First-principles data

The 10 O atoms (those within 4 Å of the defect) at an O vacancy (charge 0; the missing O was bonded to 1 Ga and 2 Zn; nearest metals Zn at 1.7 Å, Ga at 1.9 Å, Zn at 2.5 Å, Zn at 3.3 Å and Ga at 3.8 Å) in low-density amorphous InGaZnO$_4$ (5.53 g/cm³) was studied in r²SCAN (remark: not checked against measurements; a learned potential made the glass; it may ionize in a larger cell), where its mean initial-state O 1s binding-energy shift (relative to the same atoms without the defect) equals -0.05 eV. Within r²SCAN, the 11 non-hydroxyl O atoms (those within 4 Å of the defect) at interstitial H (charge +1; as a hydroxyl; nearest metals Ga at 2.4 Å, Ga at 2.6 Å, Zn at 2.6 Å, Zn at 2.6 Å and Zn at 2.6 Å) in amorphous Ga-Zn oxide (Ga:Zn = 1:1) (remark: not checked against measurements; a learned potential made the glass; includes a lasting rearrangement of the glass; without the cell's charged background, about 0.2 eV higher per unit of positive charge) is found to have a mean initial-state O 1s binding-energy shift (relative to the same atoms without the defect) of 0.03 eV. Within r²SCAN, the 11 O atoms (those within 4 Å of the defect) at an O vacancy (charge +2; the missing O was bonded to 3 In and 1 Zn; nearest metals Zn at 2.1 Å, In at 2.2 Å, In at 2.8 Å, In at 2.9 Å and Ga at 3.1 Å) in a-In–Ga–Zn–O with cation ratio In:Ga:Zn = 2:1:1 (remark: not checked against measurements; a learned potential made the glass; includes a lasting rearrangement of the glass; without the cell's charged background, about 0.2 eV higher per unit of positive charge) is found to have a mean initial-state O 1s binding-energy shift (relative to the same atoms without the defect) of 0.13 eV. The 15 non-hydroxyl O atoms (those within 4 Å of the defect) at an O vacancy holding two H (charge +2; as one H on metal and a hydroxyl; the missing O was bonded to 3 In; nearest metals In at 2.0 Å, In at 2.2 Å, In at 2.2 Å, Ga at 3.0 Å and Zn at 3.1 Å) in amorphous In-Ga-Zn oxide (In:Ga:Zn = 4:2:3) was studied in r²SCAN (remark: not checked against measurements; a learned potential made the glass; without the cell's charged background, about 0.2 eV higher per unit of positive charge), where its mean initial-state O 1s binding-energy shift (relative to the same atoms without the defect) equals 0.32 eV.